{"formula": "Ag₂HgGeSSe₃", "sg": "No. 8", "xc": "LMBJ", "calculated band gap [eV]": 0.73}